Calculated properties

We ran r²SCAN+rVV10 on MnCo5Ga6 (space group Immm) and found that its magnetic moment is 0.56 Bohr magnetons per atom.
When Mg4Zn2CoNiF16 (space group P-1) is calculated with r²SCAN, the magnetic moment is 0.21 Bohr magnetons per atom.
When an atomically thin sheet of VPt3S2Se6 (space group Pm) (layer number N = 1) is calculated with rVV10, the magnetic moment is 0.08 Bohr magnetons per atom.
We ran HSE06 on the manganese monogermanide (10-11) surface (space group P6/mmm) (10.8 Å thin film) and found that its magnetic moment is 1.66 Bohr magnetons per atom.
When the CoPtF6 (10-10) surface (space group R-3) (5.8 Å thin film) is calculated with PBEsol, the magnetic moment is 0.50 Bohr magnetons per atom.
When a (001) slab of Pt5Ni4 (~8 Å slab cut parallel to {210} of the cubic parent structure, with Au occupying the outermost Ni sites) is calculated with LDA, the magnetic moment is 0.24 Bohr magnetons per atom.
When UAs2 (space group P4/nmm) is calculated with BEEF-vdW, the magnetic moment is 0.51 Bohr magnetons per atom.
We ran HISS on the perovskite InCrO3 (001) surface (10.3 Å thin film) (remark: not the ground state) and found that its magnetic moment is 0.60 Bohr magnetons per atom.
When an atomically thin sheet of UNI (space group P4/nmm) (2L) is calculated with r²SCAN+D3(BJ), the magnetic moment is 0.67 Bohr magnetons per atom.
When the HfZr2Cr2N5 (010) surface (space group C2/m) (8.9 Å thin film) is calculated with PBEsol, the magnetic moment is 0.51 Bohr magnetons per atom.
When the NaReF6 (001) surface (space group Fm-3m) (8.4 Å thin film) is calculated with r²SCAN, the magnetic moment is 0.25 Bohr magnetons per atom.
We ran mBEEF on the CaMnAsH (100) surface (space group P4/nmm) (5.7 Å thin film) and found that its magnetic moment is 0.70 Bohr magnetons per atom.
When a (001) slab of CmAs (roughly 12 Å in thickness, tin in place of the outermost curium) is calculated with PBEsol+SOC, the magnetic moment is 1.63 Bohr magnetons per atom.
We ran r²SCAN+rVV10 on the MnFe2Ni2 (0001) surface (space group R-3m) (4.0 Å thin film) and found that its magnetic moment is 2.38 Bohr magnetons per atom.
When the AuCrTe2 (11-20) surface (space group R-3m) (3.9 Å thin film) is calculated with r²SCAN+rVV10, the magnetic moment is 0.75 Bohr magnetons per atom.
We ran HISS on FeZn2 (space group Cmcm) and found that its magnetic moment is 0.89 Bohr magnetons per atom.
We ran r²SCAN+rVV10 on the (010) surface of Fe2P2O7 (space group P21/c) (4.9 Å film) and found that its magnetic moment is 0.73 Bohr magnetons per atom.
When a (001) film of Fe2Pd6Ag (about 8 Å thick (on the ordered crystal's own axes), with Ni for the outermost Fe) is calculated with r²SCAN, the magnetic moment is 0.45 Bohr magnetons per atom.
When FePt5Ni6 (space group Immm) is calculated with r²SCAN, the magnetic moment is 0.84 Bohr magnetons per atom.
We ran HSE06 on a (0001) slab of CoPd (~8 Å slab cut parallel to {111} of the cubic parent structure, with Pt occupying the outermost Pd sites) (remark: doubtful: the run may have ended in a false, metastable or unconverged electronic or spin state) and found that its magnetic moment is 1.13 Bohr magnetons per atom.
When an atomically thin sheet of Zr2VTe6 (space group C2/m) (layer number N = 1) is calculated with r²SCAN+D3(BJ), the magnetic moment is 0.19 Bohr magnetons per atom.
We ran HSE06 on plutonium ditelluride (space group P4/nmm) and found that its magnetic moment is 1.66 Bohr magnetons per atom.
When CsKUBr6 (space group F-43m) is calculated with r²SCAN, the magnetic moment is 0.22 Bohr magnetons per atom.
We ran optB88-vdW on Mg4VO5 (space group I4/m) (remark: not the ground state) and found that its magnetic moment is 0.30 Bohr magnetons per atom.
When a (010) film of RuIrCo3 (about 7 Å thick (on the ordered crystal's own axes), with Rh for the outermost Co) is calculated with r²SCAN, the magnetic moment is 0.87 Bohr magnetons per atom.
When iron (space group Fm-3m) is calculated with HSE06 (remark: doubtful), the magnetic moment is 2.77 Bohr magnetons per atom. As measured, Fe (phase not stated) has a saturation moment per atom of 2.22 μB (bulk crystalline).
When a (110) slab of PtCuAl (~8 Å thick, outermost Cu replaced by Co) is calculated with LDA, the magnetic moment is 0.27 Bohr magnetons per atom.
We ran r²SCAN-L on Cs2VCl4Br2 (space group I4/mmm) and found that its magnetic moment is 0.11 Bohr magnetons per atom.
We ran HSE06 on the TiMnIrSn (110) surface (space group F-43m) (4.4 Å thin film) (remark: doubtful) and found that its magnetic moment is 0.79 Bohr magnetons per atom.
We ran HISS on a (110) slab of Ni4Zn (~12 Å slab cut parallel to {210} of the cubic parent structure, with Pt occupying the outermost Ni sites) and found that its magnetic moment is 0.55 Bohr magnetons per atom.
We ran r²SCAN+rVV10 on the MgFeF4 (001) surface (space group C2/c) (3.6 Å thin film) and found that its magnetic moment is 0.67 Bohr magnetons per atom.
When the Cs2SrMnBr6 (10-10) surface (space group P-3m1) (6.7 Å thin film) is calculated with PBEsol, the magnetic moment is 0.50 Bohr magnetons per atom.